Simulation summary

Cl6CrCs2Sn (#139) by r²SCAN+U+rVV10 → volume 29.3 Å³/atom
Ge4Mo3Y2 (#62) by DFT-r2SCAN → volume 17.7 Å³/atom